DFT results

r2SCAN predicts that KNaCdPbS4 (space group C2) has an optical absorption threshold at 10 per micron of 2.226 eV, a reflectance (589 nm) of 24.45 %, an optical constant n at 589 nm of 2.943, a k at 589 nm of 0.185, an optical constant n at 193 nm of 2.016 and a k at 193 nm of 1.415.
HSE06 predicts that OsFeSrO$_6$ (space group #149) (remark: doubtful) has a largest atomic spin magnetic moment of 2.316 μ_B.
r2SCAN gives Ge$_\text{Si}$ in NiIr$_3$Si$_2$ (space group #115) (1 in 8) an a-axis lattice constant of 3.926 Å, a length of lattice vector c of 5.565 Å, an average distance from the dopant site to its 8 nearest neighbors of 2.447 Å and a relative change in volume per atom of 0.905 %.
PBEsol predicts that a (11$\bar{2}$0)-oriented slab of AlZn$_4$Pt$_2$Si (about 10 Å thick (on the ordered crystal's own axes)) has a work function Φ of 4.78 eV.